Calculated properties

[r2SCAN meta-GGA] V3AsO in Cmcm: net magnetic moment μ = 0.00 μ_B/atom
[HSE06 hybrid DFT] Na2MnO2 in C2/c: calculated minimum direct band gap = 2.26 eV
[r2SCAN meta-GGA] monoclinic PuSb3 in C2/m, No. 12: maximum on-site magnetic moment = 5.16 μ_B, saturation magnetisation μ_0M_s = 0.00 T, magnitude of the spin polarisation P at the Fermi energy = 0.00 %, ferromagnetic stabilization energy relative to the lowest competing magnetic order = -47 meV per magnetic atom
[r2SCAN meta-GGA] rhombohedral In6WO12(0001) slab in R-3, No. 148: valence band maximum below the vacuum level = 7.13 eV